| compound | system | method | remark | result |
|---|---|---|---|---|
| gaseous TiH2Cl | name: chlorodihydridotitanium | r2SCAN-D4//ωB97X-D3(BJ) | not checked against measurements | vertical ionization energy 8.78 eV; IP_ad (cation rearranges during geometry optimization) 7.51 eV; EA (vertical) 1.23 eV; adiabatic electron affinity EA_ad 1.49 eV; VDE (anion) 1.78 eV |
| gaseous [CuF]2 | name: copper monofluoride dimer | PBE0-D3(BJ)//ωB97X-D3(BJ) | the double hybrid and the other functionals disagree | vertical ionization energy 9.21 eV |
| gaseous InMe(OSiMe3) | name: methyl(trimethylsiloxo)indium | B2GP-PLYP-D3(BJ)//ωB97X-D3(BJ) | not checked against measurements | vertical ionization energy 7.47 eV; adiabatic ionization potential 6.41 eV; EA (vertical) 1.47 eV; adiabatic electron affinity EA_ad 1.92 eV; VDE (anion) 2.26 eV |
| gaseous Pd(O2CH) | name: (formato)palladium | PBE0-D3(BJ)//ωB97X-D3(BJ) | not checked against measurements | vertical ionization energy 9.34 eV; adiabatic ionization potential 9.06 eV; adiabatic electron affinity (rearranged anion) 1.46 eV; vertical photodetachment energy of the anion in its rearranged form 1.95 eV |
| gaseous Cu(allyl)2 | name: bis(allyl)copper | PBE0-D3(BJ)//ωB97X-D3(BJ) | not checked against measurements | vertical ionization energy 6.27 eV; adiabatic ionization potential 5.82 eV; EA (vertical) 0.55 eV; adiabatic electron affinity (rearranged anion) 1.78 eV; vertical photodetachment energy of the anion in its rearranged form 2.64 eV |
| gaseous Si(NCO)2 | name: bis(isocyanato)silicon | CCSD(T)//ωB97X-D3(BJ) | not checked against measurements | vertical ionization energy 9.69 eV; adiabatic ionization potential 9.17 eV; EA (vertical) 0.95 eV; adiabatic electron affinity EA_ad 1.26 eV; VDE (anion) 1.51 eV |
| gaseous HfF4(OMe2) | name: (dimethyl ether)tetrafluorohafnium | ωB97M-V//ωB97X-D3(BJ) | not checked against measurements | vertical ionization energy 11.75 eV; adiabatic ionisation energy (cation relaxes to weakly associated fragments) 10.40 eV |
| gaseous Cu(C2H4) | name: (ethylene)copper | B2GP-PLYP-D3(BJ)//ωB97X-D3(BJ) | not checked against measurements | vertical ionization energy 6.28 eV; adiabatic ionization potential 5.87 eV; EA (vertical) 0.37 eV; EA_ad (anion is a loosely bound fragment complex) 0.95 eV; VDE (anion optimizes to a loose complex of fragments) 1.15 eV |
| gaseous Ni(CO)(CNMe) | name: carbonyl(methyl isocyanide)nickel | B2GP-PLYP-D3(BJ)//ωB97X-D3(BJ) | not checked against measurements; the double hybrid and the other functionals disagree | vertical ionization energy 7.92 eV; adiabatic ionization potential 7.84 eV |
| gaseous CHF=CF | name: 1,2-difluorovinyl radical | r2SCAN-D4//ωB97X-D3(BJ) | not checked against measurements | vertical ionization energy 10.28 eV; EA (vertical) 1.02 eV; VDE (anion) 2.40 eV |
| gaseous MoCl(PMe3) | name: chloro(trimethylphosphine)molybdenum | r2SCAN-D4//ωB97X-D3(BJ) | not checked against measurements | vertical ionization energy 7.38 eV; adiabatic ionization potential 6.43 eV; EA (vertical) 0.23 eV; adiabatic electron affinity EA_ad 0.26 eV; VDE (anion) 0.30 eV |
| gaseous Al(GeH3)Cl2 | name: dichloro(germyl)aluminium | B2GP-PLYP-D3(BJ)//ωB97X-D3(BJ) | not checked against measurements | vertical ionization energy 10.31 eV; adiabatic ionization potential 9.36 eV; EA (vertical) 0.14 eV; adiabatic electron affinity EA_ad 1.23 eV; VDE (anion) 2.24 eV |
| gaseous Ru(CO)4(thf) | name: tetracarbonyl(tetrahydrofuran)ruthenium | B2GP-PLYP-D3(BJ)//ωB97X-D3(BJ) | not checked against measurements | vertical ionization energy 7.87 eV; adiabatic ionization potential 6.89 eV; EA_ad (anion is a loosely bound fragment complex) 1.59 eV; VDE (anion optimizes to a loose complex of fragments) 2.72 eV |
| gaseous Rh(CO)3(NO) | name: tricarbonyl(nitrosyl)rhodium | r2SCAN-D4//ωB97X-D3(BJ) | not checked against measurements; the double hybrid and the other functionals disagree | vertical ionization energy 8.97 eV; adiabatic electron affinity EA_ad 1.66 eV |
| gaseous NbCl5(NH3) | name: amminepentachloroniobium | r2SCAN-D4//ωB97X-D3(BJ) | not checked against measurements | vertical ionization energy 9.90 eV; adiabatic ionization potential 9.52 eV; EA (vertical) 2.24 eV; adiabatic electron affinity EA_ad 2.65 eV; VDE (anion) 2.78 eV |
| gaseous Ni(CNMe) | name: (methyl isocyanide)nickel | B2GP-PLYP-D3(BJ)//ωB97X-D3(BJ) | not checked against measurements; the double hybrid and the other functionals disagree | vertical ionization energy 7.27 eV; adiabatic electron affinity EA_ad -1.29 eV; VDE (anion) -1.20 eV |